Simulation summary

compound	symmetry	case	functional	remark	result	measured
NiCrPO$_5$	C2/c, No. 15	-	PBE+U	-	magnetization M 0.00 μ_B/atom	-
HfZrTi$_2$Se$_8$	Pmm2, No. 25	+1% biaxial strain in the (001) plane	r²SCAN	-	calculated energy band gap 0.00 eV	-
α-lithium aluminate	-	+1% uniaxial strain along [0001], other dimensions held	GW (G0W0@PBE)	-	calculated energy band gap 9.22 eV	-
MgZnPI	P3m1, No. 156	+1.6% biaxial strain in the (0001) plane, other dimensions held	LDA	-	calculated direct gap E$_g$,dir 0.632 eV	-
K$_5$AgSe$_3$	P$\bar{6}$2m, No. 189	-	SevenNet-l3i5 (machine-learned potential)	without LO-TO splitting	highest optical phonon frequency at Γ 161 cm-1	-
Zr$_6$FeTe$_2$	P$\bar{6}$2m, No. 189	-1.5% uniaxial strain along [1-100]	GGA-PBEsol	doubtful	uniaxial stress (tension positive) -2.402 GPa	-
Ba$_2$TiRuO$_6$	Amm2, No. 38	-	GGA-PBE	-	longest Ba bond length in the first coordination shell 2.874 Å	-
AuAg	R-3m	-	GGA-PBE	-	density of states within about 0.2 eV of the Fermi energy 0.284 states/eV per atom; mean Fermi speed 13.26 10⁵ m/s; G$_H$ 25.28 GPa; E$_{Hill}$ 70.65 GPa; ν (Hill average) 0.397; v$_L$ (polycrystal) 3.232 km/s	-
Nb$_2$CP	Pmc2$_1$, No. 26	at 4.5 GPa	r²SCAN	-	ρ$_{calc}$ 6.812 g cm⁻³; average nearest-neighbour interatomic distance 2.185 Å; P-site bond length averaged over the 4 nearest neighbours 2.477 Å	Nb2CP (P63/mmc) at ambient pressure: density = 7.09 g/cm³ (theoretical density from lattice parameters)
cubic potassium antimonide	-	at 1.5 GPa	GGA-PBEsol	-	lowest zone-center optical phonon frequency (negative if imaginary) 75.68 cm-1	-
ordered AlSe$_{0.75}$S$_{0.25}$	P3m1, No. 156	-	PBE+D3(BJ)	-	effective mass of electrons 0.48 m₀	-
HfTa$_5$C$_6$	C2/m, No. 12	-	GGA-PBE	-	density of states within about 0.4 eV of the Fermi energy 0.300 states/eV per atom	-
Mn$_2$Ni$_4$InSb	R$\bar{3}$m, No. 166	-0.5% biaxial strain in the (0001) plane	PET-OMat-S (machine-learned potential)	-	mean atomic volume 13.7 Å³/atom	-
Zn$_7$S$_4$Se$_3$	R3m, No. 160	R3m order with 43% unlike pairs	GGA-PBEsol	-	ρ$_{calc}$ 4.765 g cm⁻³; average nearest-neighbour interatomic distance 2.341 Å; unit-cell edge length a 3.868 Å; lattice constant c 66.39 Å	-
CoRhAsBi	P3m1	-	GGA-PBEsol	-	density of states within about 0.2 eV of the Fermi energy 0.695 states/eV per atom; mean Fermi speed 4.386 10⁵ m/s	-
Cd3ZnS2Se2	R3m	-	Stillinger-Weber (force field)	-	mean atomic volume 24.7 Å³/atom	-